Simulation summary

an SnS-type monolayer of SnS, at -2% strain along the armchair axis with the other axis held, relaxed from a polar start; r2SCAN meta-GGA (remark: not checked against measurements); lattice parameter (armchair) 4.395 Å; lattice parameter (zigzag) 3.946 Å; height difference h between the uppermost and lowermost atomic planes 2.96 Å; polar displacement of the metal atoms along the armchair direction 0.462 Å; 2D polarisation P_∥ parallel to the layer 364 pC/m; metal-ion effective charge averaged over its polar off-centering 4.3 e
an SnS-type monolayer of GeSe, at +2% strain along the zigzag axis with the other axis held, relaxed from a polar start; r2SCAN+rVV10 (remark: not checked against measurements); lattice parameter (armchair) 4.616 Å; lattice parameter (zigzag) 3.848 Å; height difference h between the uppermost and lowermost atomic planes 2.58 Å; polar displacement of the metal atoms along the armchair direction 0.588 Å; 2D polarisation P_∥ parallel to the layer 474 pC/m; metal-ion effective charge averaged over its polar off-centering 4.5 e
monolayer GeS in the SnS structure, subjected to -4% biaxial strain, after structural optimization of a polar input geometry; r2SCAN meta-GGA (remark: not checked against measurements); lattice parameter (armchair) 4.502 Å; lattice parameter (zigzag) 3.394 Å; height difference h between the uppermost and lowermost atomic planes 2.65 Å; polar displacement of the metal atoms along the armchair direction 0.628 Å; normal component of the 2D stress tensor along armchair (tension-positive convention) -1.84 N/m; 2D stress in the zigzag direction (tensile positive) -3.50 N/m
monolayer SnSe in the SnS structure, armchair-direction strain of +4%, laterally clamped, geometry optimization from a polar state; r2SCAN meta-GGA (remark: not checked against measurements); lattice parameter (armchair) 4.793 Å; lattice parameter (zigzag) 4.158 Å; height difference h between the uppermost and lowermost atomic planes 2.91 Å; polar displacement of the metal atoms along the armchair direction 0.548 Å; 2D polarisation P_∥ parallel to the layer 385 pC/m; metal-ion effective charge averaged over its polar off-centering 4.4 e
monolayer SnTe in the SnS structure, subjected to -2% biaxial strain, after structural optimization of a polar input geometry; DFT-LDA (remark: not checked against measurements; it has no polar well); lattice parameter (armchair) 4.347 Å; lattice parameter (zigzag) 4.347 Å; height difference h between the uppermost and lowermost atomic planes 3.19 Å; polar displacement of the metal atoms along the armchair direction 0.000 Å; normal component of the 2D stress tensor along armchair (tension-positive convention) -1.82 N/m; 2D stress in the zigzag direction (tensile positive) -1.82 N/m